Simulation summary

amorphous In-Ga-Zn-O (In:Ga:Zn = 4:2:3), In atom (bonded to 6 O at 2.16 to 2.24 Å), melt-quench model no. 3, without defects by r2SCAN with semicore states (remark: such values missed their lab check, which had only other elements; a learned potential made the glass) => quadrupole coupling constant C_Q of ¹¹⁵In -126 MHz
amorphous In-Ga-Zn-O (In:Ga:Zn = 1:3:6), In atom (bonded to 5 O; 2.65 Å from the defect) at interstitial H (charge +1; as a hydroxyl; nearest metals Ga at 2.4 Å, In at 2.6 Å, In at 2.6 Å, Zn at 2.7 Å and Zn at 2.9 Å) by r²SCAN (remark: such values missed their lab check, which had only other elements; a learned potential made the glass) => quadrupole coupling constant C_Q of ¹¹⁵In 252 MHz, quadrupole asymmetry parameter η 0.62